Simulation summary

Sn2ScBiSb2Te8, sheet
functional: PET-OMat-S (machine-learned potential)
mixing energy relative to isostructural SnBiSbTe4 and SnScSbTe4 sheets: 3.010 meV per atom